A 2D sheet of Sb2Te3 was studied in DFT (LDA), where its electron affinity equals 4.5 eV. a (010)-oriented CaO2 surface [No. 33] (film 5.4 angstroms in thickness) was studied in SCAN, where its electron affinity equals 1.2 eV. Within HSE06+D3(BJ), a 2D sheet of Mg2VI6 [No. 12] (2-layer-thick film) is found to have an electron affinity of 2.5 eV. Within EV93, the (100) surface of Sr2AlBiO6 [I4/m] (11.1 Å film) is found to have an electron affinity of 4.7 eV. a (100)-oriented AgCuAl2S4 surface [No. 121] (film 8.0 angstroms in thickness) was studied in r2SCAN+D3(BJ)-ATM, where its electron affinity equals 4.9 eV. Within hybrid DFT (HSE06), a (010)-oriented ScWN3 surface [No. 11] (film 5.2 angstroms in thickness) is found to have an electron affinity of 2.7 eV. Within DFT (PBEsol), a sheet of CrSeBr is found to have an electron affinity of 5.5 eV. a (100)-oriented ordered In0.4Al0.6P0.4As0.6 surface [No. 5] (film 13.6 angstroms in thickness) was studied in HISS, where its electron affinity equals 3.2 eV.